Q: What does LC-ωPBE-D3(BJ)/SMD//B3LYP-D4 with no outer waters give for [Zn(H$_{2}$O)$_{6}$]²⁺ + C$_{6}$H$_{8}$N$_{3}$O$_{2}$⁻ = [Zn(C$_{6}$H$_{8}$N$_{3}$O$_{2}$)(H$_{2}$O)$_{3}$]⁺ + 3 H$_{2}$O (aqueous) (ligand, in any protonation state: L-histidinate) (remark: the same calculation in ωB97M-V/SMD missed its lab check; the method's mean absolute error on like measurements is 10.4 log units)?
A: The log₁₀ K$_{bind}$ (25 °C) is 21.0.

Q: What does PBE0-D3(BJ)/SMD//B3LYP-D4 with no outer waters give for the complexation equilibrium [Co(H$_{2}$O)$_{6}$]²⁺ + C$_{8}$H$_{4}$O$_{4}$²⁻ ⇌ [Co(C$_{8}$H$_{4}$O$_{4}$)(H$_{2}$O)$_{5}$] + H$_{2}$O in water (ligand, in any protonation state: phthalate) (remark: the same calculation in ωB97M-V/SMD missed its lab check; the method's mean absolute error on like measurements is 10.0 log units)?
A: The log₁₀ K$_{bind}$ (25 °C) is 12.4.

Q: What does PBE0-D3(BJ)/SMD//B3LYP-D4 with no outer waters give for the aqueous equilibrium [Zn(H2O)6]²⁺ + C2H6O7P2²⁻ ⇌ [Zn(C2H6O7P2)(H2O)4] + 2 H2O (ligand, in any protonation state: 1-hydroxyethane-1,1-diphosphonate) (remark: the same calculation in ωB97M-V/SMD missed its lab check; the method's mean absolute error on like measurements is 10.0 log units)?
A: The log₁₀ K$_{bind}$ (25 °C) is 15.2.

Q: What does ωB97M-V/SMD//B3LYP-D4 with 12 explicit outer waters plus a DLPNO-CCSD(T) correction found without them give for the aqueous equilibrium [Rh(NH3)2(H2O)4]³⁺ + NH3 ⇌ [Rh(NH3)3(H2O)3]³⁺ + H2O (remark: the same calculation in ωB97M-V/SMD missed its lab check; the method's mean absolute error on like measurements is 2.3 log units)?
A: The log₁₀ K$_{bind}$ (25 °C) is 9.4.

Task: estimate the DLPNO-CCSD(T)/CBS//B3LYP-D4 plus ωB97M-V/SMD solvation with no outer waters result for [Pt(CH$_{3}$N$_{5}$)(OH)(H$_{2}$O)$_{2}$]⁺(aq) + CH$_{2}$N$_{5}$⁻(aq) ⇌ [Pt(CH$_{2}$N$_{5}$)$_{2}$(H$_{2}$O)$_{2}$](aq) + H$_{2}$O (ligand, in any protonation state: 5-aminotetrazolate) (remark: the same calculation in ωB97M-V/SMD missed its lab check; the method's mean absolute error on like measurements is 9.5 log units).
Answer: log₁₀ K$_{bind}$ (25 °C) 14.2

Q: What does r²SCAN-D4/SMD//B3LYP-D4 with no outer waters give for the complexation reaction [Mn(H$_{2}$O)$_{6}$]³⁺ + C$_{2}$H$_{6}$O$_{7}$P$_{2}$²⁻ = [Mn(C$_{2}$H$_{6}$O$_{7}$P$_{2}$)(H$_{2}$O)$_{4}$]⁺ + 2 H$_{2}$O in water (ligand, in any protonation state: 1-hydroxyethane-1,1-diphosphonate) (remark: the same calculation in ωB97M-V/SMD missed its lab check; the method's mean absolute error on like measurements is 10.1 log units)?
A: The log₁₀ K$_{bind}$ (25 °C) is 30.7.

Q: What does r²SCAN-D4/SMD//B3LYP-D4 with 12 explicit outer waters give for aqueous complex formation ([Fe(C$_{2}$H$_{8}$N$_{2}$)(H$_{2}$O)$_{4}$]^2+ + C$_{2}$H$_{8}$N$_{2}$ = [Fe(C$_{2}$H$_{8}$N$_{2}$)$_{2}$(H$_{2}$O)$_{2}$]^2+ + 2 H$_{2}$O) (ligand, in any protonation state: ethylenediamine) (remark: the same calculation in ωB97M-V/SMD missed its lab check; the method's mean absolute error on like measurements is 2.9 log units; a structure keeps a stray imaginary mode)?
A: The log₁₀ K$_{bind}$ (25 °C) is 6.8.

Task: estimate the ωB97M-V/SMD//B3LYP-D4 with 12 explicit outer waters result for aqueous ligand substitution ([Au(C$_{3}$H$_{4}$N$_{2}$)(OH)] + C$_{3}$H$_{3}$N$_{2}$⁻ = [Au(C$_{3}$H$_{3}$N$_{2}$)$_{2}$]⁻ + H$_{2}$O) (ligand, in any protonation state: pyrazole) (remark: this method missed its lab check; the method's mean absolute error on like measurements is 2.5 log units).
Answer: log₁₀ K$_{bind}$ (25 °C) 11.8 and standard molar Gibbs energy of reaction at 25 °C -67.2 kJ/mol

Q: What does PBE0-D3(BJ)/SMD//B3LYP-D4 with 12 explicit outer waters give for the displacement of one H$_{2}$O from [Cr(H$_{3}$SiO$_{4}$)(H$_{2}$O)$_{5}$]²⁺(aq) by H$_{3}$SiO$_{4}$⁻(aq) to form [Cr(H$_{3}$SiO$_{4}$)$_{2}$(H$_{2}$O)$_{4}$]⁺(aq) (ligand, in any protonation state: silicate) (remark: the same calculation in ωB97M-V/SMD missed its lab check; the method's mean absolute error on like measurements is 3.3 log units)?
A: The log₁₀ K$_{bind}$ (25 °C) is 5.7.

Task: estimate the LC-ωPBE-D3(BJ)/SMD//B3LYP-D4 with no outer waters result for the aqueous equilibrium [Ba(H2O)9]²⁺ + C6H5O7³⁻ ⇌ [Ba(C6H5O7)(H2O)5]⁻ + 4 H2O (ligand, in any protonation state: citrate) (remark: the same calculation in ωB97M-V/SMD missed its lab check; the method's mean absolute error on like measurements is 10.4 log units).
Answer: log₁₀ K$_{bind}$ (25 °C) 13.3

Task: estimate the PBE0-D3(BJ)/SMD//B3LYP-D4 with no outer waters result for the aqueous equilibrium [Ru(C3H2O4)(H2O)4] + C3H2O4²⁻ ⇌ [Ru(C3H2O4)2(H2O)2]²⁻ + 2 H2O (ligand, in any protonation state: malonate) (remark: the same calculation in ωB97M-V/SMD missed its lab check; the method's mean absolute error on like measurements is 10.0 log units).
Answer: log₁₀ K$_{bind}$ (25 °C) 11.0

Q: What does PBE0-D3(BJ)/SMD//B3LYP-D4 with no outer waters give for the displacement of one H$_{2}$O from [Ge(H$_{2}$O)$_{4}$]²⁺(aq) by H$_{3}$SiO$_{4}$⁻(aq) to form [Ge(H$_{3}$SiO$_{4}$)(H$_{2}$O)$_{3}$]⁺(aq) (ligand, in any protonation state: silicate) (remark: the same calculation in ωB97M-V/SMD missed its lab check; the method's mean absolute error on like measurements is 10.0 log units)?
A: The log₁₀ K$_{bind}$ (25 °C) is 24.3.